First-principles data

formula	space group	theory	result
CaNi₆Sn₆	Immm	r2SCAN	Ca 3d contribution to N(EF) in states per eV per Ca atom 0.59; Ni 3d contribution to N(EF) in states per eV per Ni atom 0.73; Sn 5s contribution to N(EF) in states per eV per Sn atom 0.079; Sn 5p contribution to N(EF) in states per eV per Sn atom 0.33
Hf4IrCu	Cmmm	r2SCAN	Hf 5d contribution to N(EF) in states per eV per Hf atom 0.42; Ir 5d contribution to N(EF) in states per eV per Ir atom 0.31; Cu 3d contribution to N(EF) in states per eV per Cu atom 0.071
HfZrPdAg	P4mm	r2SCAN	Hf 5d contribution to N(EF) in states per eV per Hf atom 0.57; Zr 4d contribution to N(EF) in states per eV per Zr atom 0.69; Pd 4d contribution to N(EF) in states per eV per Pd atom 0.091; Ag 4d contribution to N(EF) in states per eV per Ag atom 0.026
Ba₃Pt₂Ga₄	C2/m	r2SCAN	Ba 5d contribution to N(EF) in states per eV per Ba atom 0.52; Pt 5d contribution to N(EF) in states per eV per Pt atom 0.25; Ga 4s contribution to N(EF) in states per eV per Ga atom 0.054; Ga 4p contribution to N(EF) in states per eV per Ga atom 0.59
BiSc₆S₃	P2₁/m	r2SCAN	Bi 6s contribution to N(EF) in states per eV per Bi atom 0.015; Bi 6p contribution to N(EF) in states per eV per Bi atom 0.23; Sc 3d contribution to N(EF) in states per eV per Sc atom 0.74; S 3p contribution to N(EF) in states per eV per S atom 0.039
Sc2BC2	I4/mmm	r2SCAN	Sc 3d contribution to N(EF) in states per eV per Sc atom 0.55; B 2p contribution to N(EF) in states per eV per B atom 0.29; C 2p contribution to N(EF) in states per eV per C atom 0.13
HfTaMn	I4mm	r2SCAN	Hf 5d contribution to N(EF) in states per eV per Hf atom 0.62; Ta 5d contribution to N(EF) in states per eV per Ta atom 0.64; Mn 3d contribution to N(EF) in states per eV per Mn atom 0.76
ordered SrIn₀.₅Ga₃.₅	P-4m2	r2SCAN	Sr 4d contribution to N(EF) in states per eV per Sr atom 0.16; In 5s contribution to N(EF) in states per eV per In atom 0.080; In 5p contribution to N(EF) in states per eV per In atom 0.17; Ga 4s contribution to N(EF) in states per eV per Ga atom 0.041; Ga 4p contribution to N(EF) in states per eV per Ga atom 0.19
Pd₂Pt₃Zn₃	Immm	r2SCAN	Pd 4d contribution to N(EF) in states per eV per Pd atom 0.47; Pt 5d contribution to N(EF) in states per eV per Pt atom 0.38; Zn 3d contribution to N(EF) in states per eV per Zn atom 0.008
Mg₄Pd₅In	P4/mmm	r2SCAN	Pd 4d contribution to N(EF) in states per eV per Pd atom 0.21; In 5s contribution to N(EF) in states per eV per In atom 0.082; In 5p contribution to N(EF) in states per eV per In atom 0.43
Y₂Ni₃RhGa₄	P-4m2	r2SCAN	Y 4d contribution to N(EF) in states per eV per Y atom 0.78; Ni 3d contribution to N(EF) in states per eV per Ni atom 0.51; Rh 4d contribution to N(EF) in states per eV per Rh atom 0.35; Ga 4s contribution to N(EF) in states per eV per Ga atom 0.045; Ga 4p contribution to N(EF) in states per eV per Ga atom 0.46
EuAg4In8	I4/mmm	r2SCAN	Eu 5d contribution to N(EF) in states per eV per Eu atom 0.42; Eu 4f contribution to N(EF) in states per eV per Eu atom 0.31; Ag 4d contribution to N(EF) in states per eV per Ag atom 0.052; In 5s contribution to N(EF) in states per eV per In atom 0.13; In 5p contribution to N(EF) in states per eV per In atom 0.28
Pd₃CrSe₄	P-43m	r2SCAN	Pd 4d contribution to N(EF) in states per eV per Pd atom 0.79; Cr 3d contribution to N(EF) in states per eV per Cr atom 0.72; Se 4p contribution to N(EF) in states per eV per Se atom 0.74
CaYGa₂Al₂	P-3m1	r2SCAN	Ca 3d contribution to N(EF) in states per eV per Ca atom 0.32; Y 4d contribution to N(EF) in states per eV per Y atom 0.56; Ga 4s contribution to N(EF) in states per eV per Ga atom 0.009; Ga 4p contribution to N(EF) in states per eV per Ga atom 0.19; Al 3p contribution to N(EF) in states per eV per Al atom 0.29
W₂MoCoB₃	Cmcm	r2SCAN	W 5d contribution to N(EF) in states per eV per W atom 0.55; Mo 4d contribution to N(EF) in states per eV per Mo atom 0.50; Co 3d contribution to N(EF) in states per eV per Co atom 0.92; B 2p contribution to N(EF) in states per eV per B atom 0.095
CaAg₄Ga₂	R-3m	r2SCAN	Ca 3d contribution to N(EF) in states per eV per Ca atom 0.34; Ag 4d contribution to N(EF) in states per eV per Ag atom 0.059; Ga 4s contribution to N(EF) in states per eV per Ga atom 0.053; Ga 4p contribution to N(EF) in states per eV per Ga atom 0.64